Calculated properties

AlLiTe2 (#115), (001) surface plane by r2SCAN+rVV10 → surface energy 0.45 J/m^2
AlGaS3 (#9), (201) surface plane by r2SCAN+rVV10 → surface energy 0.65 J/m^2
BaTe4Y2 (#122), (111) surface plane by r2SCAN+rVV10 (remark: perhaps lowered by a distortion) → surface energy 0.62 J/m^2
LaNPt (#131), (102) surface plane by DFT (r2SCAN) (remark: perhaps lowered by a distortion) → surface energy 0.90 J/m^2
BiCuOS (#129), (102) surface plane by DFT (r2SCAN) → surface energy 0.53 J/m^2
AgHgI2 (#2), (011) surface plane by r2SCAN+rVV10 → surface energy 0.19 J/m^2
RuV6W (#139), (314) surface plane by DFT (r2SCAN) → surface energy 3.24 J/m^2
Cd14SnTe16 (#111), (111) surface plane by r2SCAN+rVV10 (remark: may be polar) → surface energy 0.44 J/m^2